YAgCuIn (F-43m), (110) surface, 7.1 Å film by WC -> density of states within about 0.2 eV of the Fermi energy 0.692 states/eV per atom
(010)-oriented Ba2CN2I2 surface (C2/m), 11.9-Å-thick slab by HISS (remark: doubtful: the cells may differ in a second way, such as a distortion that only some of them made, so their differences needn't come from the stated change) -> theoretical smallest direct gap 4.608 eV